Simulation summary

indium orthoniobate (space group I-4m2) by DD-r²SCANH => calculated Eg^dir 4.412 eV
high-pressure clinoenstatite (magnesium metasilicate) by mBJ => calculated Eg^dir 7.004 eV; vs expt.: MgSiO3 (enstatite, Pbca): band gap 8.8 eV (300 K, normal-incidence specular reflectance)
dolomite-type B2BaO6Sn, under biaxial strain of -1% in the (0001) plane by HSE06 hybrid DFT => calculated Eg^dir 6.093 eV
ordered Sn0.25Si0.25Ge0.5 (space group P-4m2), at 0.5 gigapascals by HSE06 hybrid DFT => calculated Eg^dir 0.768 eV